First-principles data

Formula; Symmetry; System; Method; Remark; Result
cubic Y₂O₃; -; Sn_Y defect, Y site in a shell of 6 O, mean radius 2.28 Å, charge states +1 and 0 with net moments of 0 μB and 1 μB respectively; DD-r2SCAN; "one charge is never the lowest (negative U); such values missed their lab check"; "E(q = +1, R_eq of q = 0) − E(q = +1, R_eq of q = +1) 1.91 eV; electron–phonon coupling strength (Huang–Rhys factor) in charge state +1, from the geometry of charge state 0 35; effective mode energy in charge state +1, one-dimensional +1/0 configuration coordinate 52 meV; effective mode energy in charge state 0, one-dimensional +1/0 configuration coordinate 38 meV"
monoclinic ZrO2; P21/c; Ca on Zr's site next to Ti on Zr's site, in its lowest form at each charge; hybrid DFT (HSE06); "the pair may not be bound; not checked against measurements"; "relaxation volume for q = -3, E_F at the VBM 7.0 Å³; relaxation volume ΔV_rel of the -3 charge state, Fermi energy at the conduction band edge 8.7 Å³"